DFT results

MoRu2Ti (No. 123) | DFT (PBEsol) | electronic density of states near the Fermi level (within about 0.2 eV): 0.764 states/eV per atom | average band velocity magnitude at EF: 4.357 10⁵ m/s
cinnabar-type HgO, -0.75% uniaxial strain along [1-100] | PBE+D3(BJ) (remark: without LO-TO splitting) | highest Γ-point phonon frequency: 552 cm^-1
Pd5TlAs (P4/mmm), +2% uniaxial strain along [100] | SCAN | electronic density of states near the Fermi level (within about 0.2 eV): 0.158 states/eV per atom
HfS2Se2V, atomically thin sheet, +2% uniaxial strain along a shortest lattice vector, other dimensions held | PW91 | theoretical Eg: 0.00 eV
I2KO8Rb (No. 166) | MACE-MPA-0 (machine-learned potential) (remark: without LO-TO splitting) | highest Γ-point phonon frequency: 809 cm^-1
AsBGaSb (No. 160) | PET-OMat-S (machine-learned potential) | ΔHf: 0.22 eV per atom
BaPt2S3 (No. 92) | HSE06@PBE | theoretical lowest direct bandgap: 2.316 eV
Li2TaNbO6 (R-3), +1.6% biaxial strain in the (0001) plane, other dimensions held | optB88-vdW | theoretical Eg: 2.81 eV
TiMoS4 (P-6m2) | LDA (VWN) (remark: doubtful) | electronic density of states near the Fermi level (within about 0.2 eV): 0.207 states/eV per atom
O6Pb2TiZr (No. 107) | r2SCAN meta-GGA | volume: 13.6 Å³/atom
BNO2, atomically thin sheet | SevenNet-0 (machine-learned potential) | lowest zone-centre optic mode frequency (negative when imaginary): -595.1 cm^-1
InAlNSb (R3m) | rSCAN | volume: 21.6 Å³/atom
HfSi6Ti5 (No. 47), at 20 GPa | WC | electronic density of states near the Fermi level (within about 0.4 eV): 0.505 states/eV per atom
orthorhombic tridymite (SiO2) (C2221), -3% uniaxial strain along [010] | rigid-ion Morse (force field) (remark: doubtful: it relaxed to a cell whose proportions differ from the given one's by over 8%) | E(ε) − E(0): 3.544 meV atom⁻¹ | uniaxial stress (tension positive): -2.298 GPa
PbSeSnTe (No. 123) | DFT (PBE) | volume: 31.6 Å³/atom
CoNiRuSi6 (No. 156) | DFT (PBEsol) | volume: 13.5 Å³/atom